{"formula": "Ir", "sg": "Fm-3m", "case": "cleavage through a sheet of interstitial H in the (100) plane, 13.54 H per nm² or 1 per primitive cell of the plane, neutral cell, cut between atomic planes 1.92 Å apart", "xc": "r2SCAN", "rigid separation energy (rigidly separated, far apart) [J/m²]": 2.420}
{"formula": "Al2O3", "sg": "R-3c", "case": "cleavage through a sheet of interstitial H in the (01-12) plane, corundum-type structure, 2.05 H per nm² or 1 per 2 primitive cells of the plane, neutral cell, cut between atomic planes 1.35 Å apart, with O outermost on both sides", "xc": "r2SCAN", "rigid separation energy (at a rigid opening of 0.25 Å) [J/m²]": 0.562, "rigid separation energy (at a rigid opening of 0.4 Å) [J/m²]": 1.143, "rigid separation energy (at a rigid opening of 0.45 Å) [J/m²]": 1.343, "rigid separation energy (at a rigid opening of 0.65 Å) [J/m²]": 2.100, "rigid separation energy (at a rigid opening of 0.9 Å) [J/m²]": 2.872, "rigid separation energy (at a rigid opening of 1.4 Å) [J/m²]": 3.817}
{"formula": "TaP", "sg": "I41md", "case": "cleavage fracture on (001) planes, NbAs-type structure, cut between atomic planes 1.90 Å apart, with Ta outermost on one side and P on the other", "xc": "r2SCAN", "remark": "r2SCAN probably overstates the clean faces' magnetism", "rigid separation energy (at a rigid opening of 1.4 Å) [J/m²]": 4.090, "rigid separation energy (at a rigid opening of 1.9 Å) [J/m²]": 4.780, "rigid separation energy (at a rigid opening of 2.6 Å) [J/m²]": 5.146, "rigid separation energy (at a rigid opening of 3.6 Å) [J/m²]": 5.304, "rigid separation energy (rigidly separated, far apart) [J/m²]": 5.382}
{"formula": "Ru", "sg": "P63/mmc", "case": "cleavage fracture on a (0001) plane decorated with Hf_Ru substitutional defects, 3.95 Hf per nm² or 1 per 4 primitive cells of the plane, neutral cell, cut between atomic planes 2.13 Å apart", "xc": "r2SCAN", "rigid separation energy (at a rigid opening of 0.25 Å) [J/m²]": 0.420, "rigid separation energy (at a rigid opening of 0.45 Å) [J/m²]": 1.079, "rigid separation energy (at a rigid opening of 0.57 Å) [J/m²]": 1.512, "rigid separation energy (at a rigid opening of 0.65 Å) [J/m²]": 1.802, "rigid separation energy (at a rigid opening of 0.9 Å) [J/m²]": 2.664, "rigid separation energy (at a rigid opening of 1.4 Å) [J/m²]": 4.003}
{"formula": "Ti", "sg": "P63/mmc", "case": "cleavage on the (10-11) plane, cut between atomic planes 1.86 Å apart", "xc": "r2SCAN", "remark": "in r2SCAN the structure is unstable, or nearly so, even before it's strained; r2SCAN probably overstates the clean faces' magnetism", "rigid separation energy (at a rigid opening of 1.4 Å) [J/m²]": 2.195, "rigid separation energy (at a rigid opening of 1.9 Å) [J/m²]": 2.949, "rigid separation energy (at a rigid opening of 2.6 Å) [J/m²]": 3.624, "rigid separation energy (at a rigid opening of 3.6 Å) [J/m²]": 4.032, "rigid separation energy (rigidly separated, far apart) [J/m²]": 4.132}
{"formula": "Rh", "sg": "Fm-3m", "case": "cleavage fracture on a (111) plane decorated with P_Rh substitutional defects, 4.0 P per nm² or 1 per 4 primitive cells of the plane, neutral cell, cut between atomic planes 2.19 Å apart", "xc": "r2SCAN", "rigid separation energy (at a rigid opening of 0.25 Å) [J/m²]": 0.385, "rigid separation energy (at a rigid opening of 0.45 Å) [J/m²]": 0.951, "rigid separation energy (at a rigid opening of 0.65 Å) [J/m²]": 1.529, "rigid separation energy (at a rigid opening of 0.9 Å) [J/m²]": 2.157, "rigid separation energy (at a rigid opening of 1.4 Å) [J/m²]": 3.022, "rigid separation energy (at a rigid opening of 2.2 Å) [J/m²]": 3.635}
{"formula": "Mg", "sg": "P63/mmc", "case": "cleavage on the (10-11) plane, cut between atomic planes 2.02 Å apart", "xc": "r2SCAN", "rigid separation energy (at a rigid opening of 1.05 Å) [J/m²]": 0.689, "rigid separation energy (at a rigid opening of 1.4 Å) [J/m²]": 0.925, "rigid separation energy (at a rigid opening of 1.9 Å) [J/m²]": 1.151, "rigid separation energy (at a rigid opening of 2.6 Å) [J/m²]": 1.315, "rigid separation energy (at a rigid opening of 3.6 Å) [J/m²]": 1.407, "rigid separation energy (rigidly separated, far apart) [J/m²]": 1.448}
{"formula": "Cu", "sg": "Fm-3m", "case": "cleavage fracture on a (111) plane decorated with Sn_Cu substitutional defects, 18.09 Sn per nm² or 1 per primitive cell of the plane, neutral cell, cut between atomic planes 2.06 Å apart", "xc": "r2SCAN", "rigid separation energy (at a rigid opening of 2.2 Å) [J/m²]": 1.083, "rigid separation energy (rigidly separated, far apart) [J/m²]": 1.294}
{"formula": "Co", "sg": "P63/mmc", "case": "cleavage fracture on a (0001) plane decorated with Ta_Co substitutional defects, 4.78 Ta per nm² or 1 per 4 primitive cells of the plane, neutral cell, cut between atomic planes 1.98 Å apart", "xc": "PBEsol", "rigid separation energy (at a rigid opening of 2.2 Å) [J/m²]": 4.821, "rigid separation energy (rigidly separated, far apart) [J/m²]": 5.216}